{"formula": "elementary step CH2NH2* + * → CH2NH* + H* on Ir(111)", "xc": "r2SCAN+rVV10//rev-vdW-DF2", "remark": "the same calculation in rev-vdW-DF2 missed its lab check", "activation energy from the adsorbed reactant [eV]": 1.35}
{"formula": "H loss from PH2* to give PH* and H* on the Si-terminated (10-11) facet of hexagonal-phase MoSi2", "xc": "r2SCAN+rVV10//rev-vdW-DF2", "remark": "the same calculation in rev-vdW-DF2 missed its lab check; the surface itself rearranges; the saddle is mainly another motion than the bond's breaking", "activation energy from the adsorbed reactant [eV]": 0.84}